r2SCAN meta-GGA gives URuSb2 (space group P4/nmm) (remark: metallic, and in good metals electrons carry most of the heat) a bulk/shear modulus ratio of 1.50, a longitudinal sound velocity of 3.90 km/s, a transverse elastic wave velocity v_t of 2.32 km/s, a mean sound velocity v_m of 2.57 km/s, a T_D of 269 K and an amorphous limit of the lattice thermal conductivity of 0.59 W/(m·K).
r2SCAN+U shifted to the HSE06 gap gives LiMn2SbO6 (space group R3, No. 146) a theoretical onset–gap separation (E_onset − E_gap) of 0.14 eV, an E_onset (direct absorption, α = 10/μm) of 2.12 eV, an α_direct at λ = 589 nm of 7.6 per μm and a photovoltaic efficiency limit of a 0.5 μm film from direct optical transitions of 20.0 %.
r2SCAN meta-GGA gives La2MgAg3In4 (space group P-4m2, No. 115) a reflectance dip wavelength of 410 nm and a dip reflectance of 45 %.
r2SCAN meta-GGA predicts that ScMgCuZn (space group F-43m, No. 216) has a rigidity modulus of 46.1 GPa, a Young's modulus E of 116 GPa, a Poisson ratio (ν) of 0.26, a volumetric mass density of 4.93 g/cm3, a K of 80.6 GPa and a Ranganathan–Ostoja-Starzewski anisotropy index of 1.3.
r2SCAN+rVV10 shifted to the HSE06 gap predicts that C8H5FeNO2 (space group P212121, No. 19) has an E_onset (direct absorption, α = 1/μm) of 5.10 eV, a theoretical onset–gap separation (E_onset − E_gap) of 0.02 eV, an E_onset (direct absorption, α = 10/μm) of 5.16 eV, an α_direct at λ = 589 nm of 0.00 per μm and a photovoltaic efficiency limit of a 0.5 μm film from direct optical transitions of 0.0 %.
r2SCAN+rVV10 predicts that CsPbVS4 (space group P21/m) has a centroid of the occupied V 3d PDOS (E_VBM = 0) of -2.15 eV, a number of electrons in occupied 3p states per S atom of 4.6 and a centroid of the occupied S 3p PDOS (E_VBM = 0) of -1.69 eV.
r2SCAN meta-GGA predicts that LaNiPtAl5 (space group Imm2, No. 44) has a reflectance dip wavelength of 650 nm and a dip reflectance of 52 %.
r2SCAN with spin–orbit coupling gives Ni2Pt (space group Cmcm, No. 63) a magnetocrystalline anisotropy coefficient of 3.31 MJ/m³, a magnetic anisotropy energy (MAE) of 0.38 meV per magnetic atom, an anisotropy field B_a of 13 T, a magnetic hardness parameter √(K/(μ₀M_s²)) of 3.24, a theoretical limit of the magnetic energy product (BH)_max of 79 kJ/m³ and a spin-only magnetisation of 0.63 T.
r2SCAN+rVV10 shifted to the HSE06 gap predicts that Cs4Rb2BiSb (space group P-6m2) has a theoretical onset–gap separation (E_onset − E_gap) of 0.36 eV, an E_onset (direct absorption, α = 10/μm) of 1.57 eV, an α_direct at λ = 589 nm of 29 per μm and a photovoltaic efficiency limit of a 0.5 μm film from direct optical transitions of 11.6 %.
r2SCAN+rVV10 gives (NH4)2Zn(H2P2O7)2·2H2O (space group P-1, No. 2) an elastic constant C11 of 81.4 GPa, an elastic constant C12 of 9.5 GPa, an elastic constant C13 of 7.2 GPa, an elastic constant C22 of 56.6 GPa, an elastic constant C23 of 12.1 GPa and an elastic constant C33 of 59.5 GPa.
r2SCAN+rVV10 gives C12H8MnN2Se3Sn (space group P-1, No. 2) a distance to the convex hull of 157 meV/atom, an atomisation energy per atom of 5.13 eV/atom, a volumetric mass density of 2.58 g/cm3 and an E_form (SOC) of -0.096 eV/atom.
r2SCAN+rVV10 gives ordered LaTe0.8S0.2 (space group I4/mmm, No. 139) a rigidity modulus of 27.8 GPa, a Young's modulus E of 72.7 GPa, a Poisson ratio (ν) of 0.31, a volumetric mass density of 6.40 g/cm3, a K of 62.6 GPa and a Ranganathan–Ostoja-Starzewski anisotropy index of 3.0.